## EuSrAgAuAs₂ (space group P3m1), 1/1 SL
PET-OMat-S (machine-learned potential) results
formation energy from the elements: -0.86 eV atom⁻¹

## Li₂Mg₂BiAs (space group P2₁/m), 4/4 SL
DFT-LDA results
remark: doubtful: it includes the strain energy of another functional's geometry
formation energy from the elements: -0.55 eV atom⁻¹

## AgLi₂Bi (space group Fm3̄m)
DFT (PBEsol) results
remark: doubtful: the cell's symmetry or starting geometry may have kept it from a lower structure
formation energy from the elements: -0.36 eV atom⁻¹

## Fe₂CuNi (space group P4/mmm)
MACE-MPA-0 (machine-learned potential) results
formation energy from the elements: 0.05 eV atom⁻¹

## HfTiPd₂Cd₂Zn₂ (space group Pmm2), 1/1 SL
DFT (PBEsol) results
formation energy from the elements: -0.24 eV atom⁻¹

## LiSbSe₂ (space group Pmmn)
MACE-MPA-0 (machine-learned potential) results
formation energy from the elements: -0.64 eV atom⁻¹

## Ru₂RhNiAl₄ (space group Pmm2)
SCAN results
remark: doubtful: it includes the strain energy of another functional's geometry
formation energy from the elements: -0.99 eV atom⁻¹

## Cs₂IBr (space group Pmmm), 3/3 SL
PET-OMat-S (machine-learned potential) results
formation energy from the elements: -1.75 eV atom⁻¹

## HfZrO₄ (space group Pc)
DFT (PBE) results
formation energy from the elements: -3.46 eV atom⁻¹

## Al2LaSbO6 (space group P4/mmm), 1 + 1 superlattice
PBEsol+D3(BJ) results
formation energy from the elements: -2.81 eV atom⁻¹

## In₂GaAlAs₄ (space group P4̄m2)
DFT (PBEsol) results
formation energy from the elements: -0.27 eV atom⁻¹

## InGa2AsSb2 (space group P3m1)
DFT (PBEsol) results
formation energy from the elements: -0.14 eV atom⁻¹